At the transition-state theory on optB88-vdW//r2SCAN+rVV10 level, the reaction MoO2Cl2 → MoOCl2* + O* at a full inhibitor layer of acetic acid (bound by AcOH → C2H3O2* + ½ H2; 7.6 per nm²) on bare Ru(0001) (1.57 nm² cell, gas at 10 Pa) (remark: not checked against measurements; the adsorbed precursor is ionized, so this holds only at about one per cell; the inhibitors move aside, over an unknown barrier; the product can fall back, so it assumes a further step that takes 1 s; with estimated vibrations) shows a log10 of the site-normalised net rate (s⁻¹) at 250 °C, parallel reactions not considered of -27.1, a log10 of the site-normalised net rate (s⁻¹) at 400 °C, parallel reactions not considered of -24.1 and a log10 of the site-normalised net rate (s⁻¹) at 550 °C, parallel reactions not considered of -22.1.
According to DFT (r2SCAN), F trapped at a vacancy of Al in Mo3Al (space group #223) (F coordinated by 5 Mo, vacancy formation energy included, F referenced to F2 gas and removed Al to elemental Al) (remark: not checked against measurements) has a solution energy without ZPE correction of 2.28 eV and a zero-point-corrected energy of solution ΔE_sol of 2.30 eV.
According to DD-PBE0, N on O's site in amorphous In-Ga oxide (In:Ga = 1:1) (at an O site originally bonded to Ga at 1.88 Å, Ga at 1.93 Å, In at 2.17 Å) (remark: a learned potential made the glass; not checked against measurements, and a related check on crystals missed; a single hole may be bound too weakly; one site in one model) has a (+/0) charge transition level below the CBM of 0.79 eV, a (0/-) charge transition level below the CBM of 1.22 eV, a (+/0) charge transition level above the VBM of 2.98 eV and a (0/-) charge transition level above the VBM of 2.55 eV.
At the HSE06 ΔSCF on r2SCAN geometries level, an O atom (neighbours Ga at 1.87 Å (which has 4 O), In at 2.15 Å (6 O), In at 2.19 Å (5 O), In at 2.62 Å (5 O); 2.85 Å from the defect) at interstitial H (charge -1; as H on metal; nearest metals In at 1.7 Å, Ga at 2.6 Å, Zn at 2.7 Å, Ga at 2.8 Å and Zn at 3.1 Å) in amorphous In-Ga-Zn-O (In:Ga:Zn = 2:1:3) (remark: not checked against measurements; a learned potential made the glass; usually not the lowest form at this charge; includes a lasting rearrangement of the glass; without the cell's charged background, about 0.2 eV higher per unit of positive charge) shows an O 1s binding energy relative to the average for oxygen in the defect-free film of 0.37 eV.
According to harmonic transition-state theory on optB88-vdW//rev-vdW-DF2, the reaction Rh(acac)(cod)* → Rh(acac)* + cod* on Rh(111) precovered with 3.8 NH per nm² (1.57 nm² cell, acac: acetylacetonate, cod: 1,5-cyclooctadiene) (remark: the same calculation in rev-vdW-DF2 missed its lab check on clean surfaces' barriers; DFT didn't follow the whole path; may be too fast, as any rise to the separated fragments isn't counted) has a base-10 logarithm of the forward reaction rate constant in s⁻¹ at 200 °C of -7.2, a base-10 logarithm of the forward reaction rate constant in s⁻¹ at 300 °C of -3.4, a base-10 logarithm of the forward reaction rate constant in s⁻¹ at 400 °C of -0.7 and a log10 γ (reaction probability per gas-phase collision with the surface, no blocking by the layer, 300 °C) of -5.9.
According to harmonic transition-state theory on r2SCAN+rVV10//rev-vdW-DF2, the reaction IrCl(CO)* → IrCl* + CO* on Si-terminated IrSi(011) (axes b < a < c) (remark: the same calculation in rev-vdW-DF2 missed its lab check on barriers) has a base-10 logarithm of the forward reaction rate constant in s⁻¹ at 200 °C of 0.8, a base-10 logarithm of the forward reaction rate constant in s⁻¹ at 300 °C of 2.9, a base-10 logarithm of the forward reaction rate constant in s⁻¹ at 400 °C of 4.3 and a log₁₀(k_−1/s⁻¹), reverse step, per site with θ = 1 for each reacting adsorbate, T = 300 °C of 9.2.
At the HSE06 on r2SCAN+rVV10 geometries level, P42/nmc tetragonal Hf0.5Zr0.5O2 containing 3.12% gadolinium and 3.12% tantalum on the metal sites (fully relaxed, single Hf15Zr15GdTaO64 SQS) (remark: not checked against measurements; 4f levels left out) shows a computed band gap Eg (counting any defect levels) of 5.60 eV.
According to transition-state theory on ωB97M-V//r2SCAN+rVV10, the reaction Cl* + SiH2Cl2 → H* + SiHCl3 on Si0.5Ge0.5(100)(2×1) at 1 ML Cl coverage (one Cl on each dimer atom) (10 Pa gas pressure, 1.22 nm² cell) (remark: r2SCAN+rVV10 missed its lab check on sticking probabilities; one random arrangement of the alloy) has an Arrhenius parameter Ea for the rate constant from the adsorbed state at 250 °C of 1.37 eV, a log10 of the first-order rate constant for reaction of the adsorbed species, in s⁻¹, at 250 °C of -1.8, a log10 of the backward rate constant (s⁻¹) at 250 °C of -5.1 and a log10 of the reaction probability per impingement at T = 250 °C of -15.7.